Calculated properties

Task: estimate the LDA on r2SCAN+rVV10 geometries result for an isolated slab with 5 metal-atom layers built from bulk P42/nmc ZrO₂ in the (101) orientation (hkl in the 3.6 × 3.6 × 5.2 Å cell setting, 1 HCl/45 Å² adsorbed on each face) (remark: not checked against measurements; sensitive to the arrangement of H).
Answer: magnitude of the difference between its faces' vacuum levels 0.01 eV

Task: estimate the PBEsol on r2SCAN+rVV10 geometries result for an isolated slab with 8 metal-atom layers built from bulk P42/nmc HfO₂ in the (112) orientation (hkl in the 3.6 × 3.6 × 5.2 Å cell setting, 1 H₂O/36 Å² adsorbed on each face) (remark: not checked against measurements; it may have no barrier to the lower form; sensitive to the arrangement of H; only metastable).
Answer: magnitude of the difference between its faces' vacuum levels 0.19 eV

Task: estimate the LDA on r2SCAN+rVV10 geometries result for a freestanding (100)-oriented nonpolar Pbcn Hf₀.₅Zr₀.₅O₂ thin film with a thickness of 6 cation layers (4.9 x 5.7 x 5.2 Å reference cell for hkl, interleaved Hf and Zr planes, top and bottom surfaces each with 1 H₂O adsorbed per 30 Å² cell) (remark: not checked against measurements; sensitive to the arrangement of H).
Answer: magnitude of the difference between its faces' vacuum levels 0.02 eV

Task: estimate the r2SCAN on r2SCAN+rVV10 geometries result for a substrate-free TiO₂ film (tetragonal rutile, P42/mnm) with (101) orientation and 6 layers of cations (2×1 lateral supercell (A = 50 Å²), top and bottom surfaces each carrying 1 H₂O) (remark: not checked against measurements; sensitive to the arrangement of H).
Answer: magnitude of the difference between its faces' vacuum levels 0.01 eV

Q: What does PBEsol on r2SCAN+rVV10 geometries give for a free-standing (10-10) film of 6 cation layers cut from wurtzite (P63mc) GaN (2×1 cell, with 2 NH3 taken up on each face per 33 Å² cell) (remark: not checked against measurements; sensitive to the arrangement of H)?
A: The magnitude of the difference between its faces' vacuum levels is 0.00 eV.

Q: What does LDA on r2SCAN+rVV10 geometries give for a freestanding (101̄0)-oriented α-Al₂O₃ (corundum structure, R3̄c) film 12 cation layers thick (hkl in the 4.8 × 4.8 × 13.0 Å cell setting, 6 HF/62 Å² adsorbed on each face) (remark: not checked against measurements; sensitive to the arrangement of H)?
A: The magnitude of the difference between its faces' vacuum levels is 0.00 eV.

Task: estimate the PBEsol on r2SCAN+rVV10 geometries result for an unsupported MgO(100) film (NaCl structure, Fm-3m, 8 cation layers) (2 by 2 cell, top and bottom faces each with 2 × (O removed, NH put in its place) per 35 Å² cell) (remark: not checked against measurements; sensitive to the arrangement of H).
Answer: magnitude of the difference between its faces' vacuum levels 0.00 eV

Task: estimate the LDA on r2SCAN+rVV10 geometries result for a free-standing (001) film of 6 cation layers cut from β (C2/m) Ga2O3 (indexed on a 12.2 × 3.0 × 5.8 Å cell, 2×1 cell, with 4 H2O taken up on each face per 37 Å² cell) (remark: not checked against measurements; some molecules are loosely bound and turn easily; sensitive to the arrangement of H).
Answer: magnitude of the difference between its faces' vacuum levels 0.00 eV